First-principles data

CoNiAl3 (P3m1) by revTPSS → density of states within about 0.4 eV of the Fermi level 0.550 states/eV per atom
O6RuSr4 (R-3c, #167) by PBEsol → density of states within about 0.4 eV of the Fermi level 0.314 states/eV per atom, spin polarisation near the Fermi level -84.51 %, largest spin moment on one atom 1.060 μB
CN3V2W2 (Fmm2, #42), v_N^{0} (next to 4 V and 2 W), 24-atom cell by HSE06 → density of states within about 0.4 eV of the Fermi level 0.126 states/eV per atom, spin polarisation near the Fermi level 35.06 %, net spin moment of the cell 3.458 μB, largest spin moment on one atom 0.851 μB
PdPt5Te12 (C2/m, #12) by rev-vdW-DF2 → volume 26 Å³ per atom